Ga4N2PAs (Pm), neutral P vacancy, 32-atom cell, from the pure elements
functional: PBEsol
formation energy: 0.62 eV

vanadium dioxide(R), (101)-oriented surface, 11.9-Å-thick slab
functional: HSE03
net magnetic moment: 0.33 μB/atom

FeNi5P (P4/mmm), Co substituting for Fe, 1 in 4
functional: r2SCAN
substitution energy: 0.53 eV

Fe4ZnGa (C2/m, monoclinic), (100)-oriented surface, 10.5-Å-thick slab
functional: r2SCAN
net magnetic moment: 1.77 μB/atom

HfTa5Mo4 (P4/mmm, tetragonal), (101)-oriented surface, 9.5-Å-thick slab
functional: PBEsol
density of states within about 0.2 eV of the Fermi level: 1.060 states/eV per atom

Ir2Si (Pnma, orthorhombic), (001)-oriented surface, 3.8-Å-thick slab
functional: r²SCAN+SOC
work function: 4.85 eV

V2NbMoS8 (Imm2, orthorhombic), Cd_V defect, substituted fraction x = 1/4
functional: HSE06+D3(BJ)
net spin moment of the cell: 2.898 μB
largest spin moment on one atom: 1.127 μB

MnSb4Se7 (C2/m, monoclinic), neutral O_i defect, 36-atom supercell
functional: PBEsol
remark: not the ground state; doubtful
net spin moment of the cell: 13 μB

GaAl3N3As (P3m1)
functional: HSE03+SOC
density of states within about 0.2 eV of the Fermi level: 0.056 states/eV per atom

K2H2FeOF5 (C2/c, monoclinic)
functional: r2SCAN
lattice constant a: 9.686 Å
lattice constant b: 7.877 Å
lattice constant c: 7.876 Å

VTaO4 (P21/c, monoclinic), (010)-oriented surface, 7.0-Å-thick slab
functional: GAM
remark: doubtful: it includes the strain energy of another functional's geometry
surface energy: 0.96 J/m2

Ca5Pd4Ag (P4/mmm, tetragonal), (101)-oriented surface, 13.7-Å-thick slab
functional: GAM
remark: doubtful
density of states within about 0.2 eV of the Fermi level: 0.520 states/eV per atom

Ba2CuO3 (Immm), Zr substituting for Ba, 1 in 10
functional: PBEsol
density of states within about 0.4 eV of the Fermi level: 0.199 states/eV per atom

perovskite zinc metagermanate (Pnma, orthorhombic), Cd_Zn defect, substituted fraction x = 1/8
functional: PBEsol
remark: doubtful: the cell isn't fully relaxed
substitution energy: 0.90 eV

Ti5Ta3C4 (R3m, rhombohedral), neutral v_Ti defect (site 3 of 3), 24-atom supercell
functional: TM
remark: doubtful: the average over energy may be far from the value at the Fermi level itself, and can even change the other way
density of states within about 0.4 eV of the Fermi level: 0.594 states/eV per atom

Ba5B4O10F2 (C2/c), Si substituting for B (site 2 of 2), 1 in 8
functional: r2SCAN
remark: doubtful: the cell isn't fully relaxed
net spin moment of the cell: 1 μB
largest spin moment on one atom: 0.090 μB

TaRhP (P31m, trigonal), neutral C_i defect, 27-atom supercell
functional: r²SCAN+SOC
remark: doubtful: the average over energy may be far from the value at the Fermi level itself, and can even change the other way
density of states within about 0.4 eV of the Fermi level: 0.421 states/eV per atom

ordered WSe1.5Te0.5 (P3m1, trigonal), neutral v_W defect (site 3 of 4), 36-atom supercell
functional: HSE06
remark: doubtful: the moment doesn't fit the electron count, so bands are partly filled on this k-mesh
calculated gap between filled and empty levels: 0.000 eV
net spin moment of the cell: 1 μB
largest spin moment on one atom: 0.236 μB

MoBiF6 (R-3, rhombohedral)
functional: PET-OMat-S (machine-learned potential)
remark: doubtful: it relaxed to a cell whose proportions differ from the given one's by over 8%; without LO-TO splitting
highest zone-center phonon frequency: 566 cm-1

Au3In4 (C2/m), neutral Au interstitial, 28-atom cell
functional: r2SCAN
largest shift of a host atom: 0.269 Å

TiTaMo4 (Cmmm), (100) surface, 6.7 Å film
functional: r2SCAN
density of states within about 0.2 eV of the Fermi level: 1.106 states/eV per atom

trinickel silicide (I4/mmm, tetragonal), (100)-oriented surface, 5.2-Å-thick slab
functional: HSE03
work function: 4.81 eV

ordered Hf0.5Ti0.5PtS4 (P2/m, monoclinic)
functional: rev-vdW-DF2
volume: 19.7 Å³/atom

BaCaAg2SeTeF2 (Imm2)
functional: optB88-vdW
remark: doubtful: it includes the strain energy of another functional's geometry
formation energy: -2.19 eV/atom